{"compound": "Rb₂TmInI₆", "space_group": "R3̄", "method": "r2SCAN+rVV10", "formation energy [eV per atom]": -1.41}
{"compound": "Sr₃In(BO₃)₃", "space_group": "R3̄", "method": "r2SCAN shifted to the HSE06 gap", "static refractive index n(0)": 1.73, "high-frequency relative permittivity": 2.99, "real part of the complex refractive index at 589 nm": 1.75, "birefringence Δn at long wavelengths": 0.013, "589 nm birefringence": 0.013, "Abbe value": 61}
{"compound": "Sc2W3O12", "space_group": "Pbcn", "method": "r2SCAN", "elastic constant C11 [GPa]": 51.5, "elastic constant C12 [GPa]": 6.5, "elastic constant C13 [GPa]": 2.1, "elastic constant C22 [GPa]": 95.5, "elastic constant C23 [GPa]": 45.9, "elastic constant C33 [GPa]": 92.6}
{"compound": "Na₂TlInO₄", "space_group": "P2/m", "method": "r2SCAN with spin–orbit coupling", "VB spin splitting [meV]": 0.00, "valence-band linear Rashba/Dresselhaus spin-splitting coefficient [eV Å]": 0.00, "spin-orbit-induced spin splitting in the conduction band [meV]": 0.00, "spin-splitting coefficient α for conduction electrons [eV Å]": 0.00}
{"compound": "HfNbCu₂Si₄", "space_group": "P4mm", "method": "r2SCAN", "magnitude of the Nb quadrupole coupling constant [MHz]": 22.1, "frequency of the uppermost Nb NQR line [MHz]": 3.69, "electric field gradient V_zz at Cu [×10²¹ V/m²]": 1.48, "EFG asymmetry parameter η at the Cu site": 0.12, "magnitude of the Cu quadrupole coupling constant [MHz]": 7.87, "frequency of the uppermost Cu NQR line [MHz]": 3.94}
{"compound": "V3W5", "space_group": "Im-3m", "method": "r2SCAN", "D(E_F) with spin-orbit interaction [per eV per atom]": 0.49, "E_coh (SOC) [eV per atom]": 6.56}
{"compound": "ZrPdZn", "space_group": "P6̄2m", "method": "r2SCAN", "closest Pd–Zn contact distance [Å]": 2.59, "closest Zr–Pd contact distance [Å]": 2.80}
{"compound": "IrPtZnGa", "space_group": "F-43m", "system": "193Ir Mössbauer spectrum", "method": "r2SCAN", "Ir isomer shift δ (vs. Ir metal) [mm/s]": -1.24, "Ir Mössbauer ΔE_Q [mm/s]": 0.00}